Computed values

Within DFT (r2SCAN), Mo₃As [No. 223] is found to have a heat of formation of 0.0 eV/atom.
Within SG4, BaMg3Ge8O20 [Pm] is found to have a threshold energy for strong absorption (10 per micrometer) of 4.216 eV, a 589 nm reflectivity of 12.30 %, a refractive index n (λ = 589 nm) of 2.080, an extinction coefficient k at 589 nm of 0.000, a refractive index n (λ = 193 nm) of 2.203 and an extinction coefficient k at 193 nm of 0.616.
Within DFT (r2SCAN), Sr₃RuS₆ [No. 167] is found to have a volume per atom of 23 Å³/atom.
C₄F₆ [No. 166] (pressurized to 1.5 GPa) was studied in HSE06+BSE, where its Eb^exc of the direct-exciton ground state equals 4.562 eV, its excitation energy of the lowest-lying bright excitonic state equals 6.252 eV and its BSE refractive index at 589 nm equals 1.517.
Within DFT (PBEsol), BaAl₂S₄ [No. 97] is found to have a lowest ω_opt(Γ) (< 0 if imaginary) of 45.62 cm⁻¹.
Within DFT (r2SCAN), Pb2CoPO6 [Fm-3m] is found to have a near-EF spin polarization of -94.33 % and a maximum local spin moment of 2.883 μ_B.
MgCo₂In [No. 123] was studied in MACE-MPA-0 (machine-learned potential), where its lowest ω_opt(Γ) (< 0 if imaginary) equals 82.24 cm⁻¹.
Within MACE-MPA-0 (machine-learned potential), Co₂PdSiO₄ [No. 42] (-1.5% biaxial strain parallel to (001)) is found to have a strain energy of 2.103 meV per atom and an average in-plane stress (σxx + σyy)/2 (tensile > 0) of -1.806 GPa.
Within PET-MAD-S 1.6 (machine-learned potential), In₂Al₅As₆Sb [No. 160] is found to have a heat of formation of -0.5 eV/atom.
Experiment gives Al2Se3 (wurtzite, P63mc) a band gap of 3.1 eV (298 K). Within DD-r²SCANH, Al2Se3 [Pna21] is found to have a calculated Eg^dir of 2.149 eV and a 50th-percentile optical transition energy of 6.337 eV.
Hf₅Al [No. 189] was studied in HSE12s, where its density of states N(E) averaged over approximately EF ± 0.2 eV equals 0.494 states/eV per atom.
Within DFT (LDA), MnCu₄S₅ [No. 82] is found to have a density of states N(E) averaged over approximately EF ± 0.2 eV of 0.762 states/eV per atom, a near-EF spin polarization of 5.36 % and a maximum local spin moment of 2.936 μ_B.
Hg₂Be₄S₃Se₃ [No. 156] was studied in DFT (PBEsol), where its electron effective mass equals 0.20 mₑ.
InSbF₆ [No. 148] was studied in SevenNet-l3i5 (machine-learned potential), where its isotropic shear modulus μ (Hill approximation) equals 5.71 GPa, its VRH-averaged elastic modulus E equals 15.11 GPa, its single-crystal elastic constant C11 equals 23.15 GPa, its single-crystal elastic constant C12 equals 12.27 GPa, its single-crystal elastic constant C13 equals 7.73 GPa and its single-crystal elastic constant C33 equals 26.94 GPa.
Within r²SCAN+rVV10, C₈H₇ClO₂Ru [No. 2] (pressurized to 2 GPa) is found to have a calculated Eg^dir of 2.834 eV.
Within DFT (r2SCAN), Rb4IrS4 [C2/m] (remark: not the ground state) is found to have a bulk elastic modulus of 20 GPa.
Within HSE06+D3, B2ClBr5 [Pm] (at 4 GPa) is found to have a cell length a of 5.977 angstrom, a unit cell dimension b of 6.181 angstrom, a c of 6.002 angstrom, a density of 3.939 g/cm^3, an average nearest-neighbor distance ⟨dNN⟩ of 1.841 angstrom and a minimum first-shell coordination distance d_min of B of 1.721 angstrom.
Cr₄SbP₇ [No. 1] (pressurized to 20 GPa) was studied in DFT (PBEsol), where its volume per atom equals 12 Å³/atom.
Within DFT (LDA), TiIr [No. 123] is found to have a density of states N(E) averaged over approximately EF ± 0.2 eV of 0.983 states/eV per atom and a Fermi-surface average of vF of 4.378 10⁵ m/s.
NiPtIr12 [P-1] was studied in DFT (PBEsol), where its density of states N(E) averaged over approximately EF ± 0.4 eV equals 1.058 states/eV per atom.
Lu₃O₄Br [No. 123] was studied in PET-MAD-S 1.6 (machine-learned potential), where its volume per atom equals 16 Å³/atom.
Hf₄Ru₅Zn [No. 123] was studied in DFT (PBEsol), where its bulk elastic modulus equals 213 GPa.
Sr₄Te₃S [No. 221] (uniaxial ε_[001] = +2%, ε⊥ = 0) was studied in DFT (PBEsol), where its strain energy equals 3.459 meV per atom and its uniaxial stress σ (positive in tension) equals 1.619 GPa.
Within DFT (r2SCAN), Sc₂MnTiO₆ [No. 146] (remark: doubtful) is found to have a hole effective mass (harmonic mean over directions) of 3.878 mₑ.